DFT results

With r²SCAN, we obtain for Mg2SiGeO6 (P1) (+1.5% uniaxial strain along [001], other dimensions held) an electron effective mass of 0.44 m0.